| Compound | Space group | System | experiment | Functional | Ionization potential [eV] |
|---|---|---|---|---|---|
| TlCdSb | - | (010) film, thickness ~10 Å, In replacing the outermost Tl atoms | - | DFT (r2SCAN) | 4.19 |
| RbCaBrI₂ (010) surface | P2₁/m | 6.9 Å thick film | - | HISS | 6.92 |
| ordered PbS₀.₂Se₀.₄Te₀.₄ (010) surface | C2/m | 8.8 Å thick film | - | DFT (r2SCAN) | 4.84 |
| ordered AlP₀.₅As₀.₅ (100) surface | Pca2₁ | 13.6 Å thick film | - | DFT (LDA) | 5.61 |
| GaSeF | Pnnm | sheet, 1-layer-thick film | - | PBEsol+D3(BJ) | 7.64 |
| alpha-cristobalite silica (001) surface | P4₁2₁2 | 7.0 Å thick film | SiO2 (amorphous): ionisation energy 9.4 eV | DFT (r2SCAN) | 8.36 |
| LaNbO4 | Cmc21 | (110) surface, 7.6 Å film | - | SCAN+rVV10 | 6.01 |
| BaEu2NiO5 | Immm | (100) surface, 3.8 Å film | - | hybrid DFT (HSE06) | 3.76 |